compound  space group  case  method  result
CuSnP$_2$  I-42d  -  PET-MAD-S 1.6 (machine-learned potential)  elastic constant C44 26.74 GPa; Poisson's ratio (Hill average) 0.380
Mn4GaAl  Cmmm  -3.6% biaxial strain in the (001) plane  PBEsol  lowest optical phonon at the zone centre (negative if imaginary) 208.3 cm⁻¹